Simulation summary

[optB88-vdW//rev-vdW-DF2] CH3NCH2 adsorbed on Co(0001) (remark: the same calculation in rev-vdW-DF2 missed its lab check): adsorption energy (negative if bound) = -1.40 eV, formation energy (against CH4(g), NH3(g) and H2(g)) = 1.65 eV
[scalar-relativistic r2SCAN] an isolated pair of neutral B and Hg atoms, lowest electronic state found: energy of the next electron configuration found above the lowest (1.5 Å apart) = 0.52 eV, energy of the next electron configuration found above the lowest (1.6 Å apart) = 0.59 eV, energy of the next electron configuration found above the lowest (1.8 Å apart) = 0.84 eV, energy of the next electron configuration found above the lowest (2.2 Å apart) = 0.79 eV
[RPBE//rev-vdW-DF2] surface reaction Ta(CH₃)₂Cl(a) → Ta(CH₃)₂(a) + Cl(a) on the N termination of ε-TaN(10-11): activation barrier from the adsorbed reactant = 0.22 eV
[ωB97M-V//ωB97X-D3(BJ)] the gas-phase dissociation MoO2Cl2(py) → MoO2Cl2 + pyridine, py: pyridine (remark: not checked against measurements): bond dissociation energy at 0 K = 0.78 eV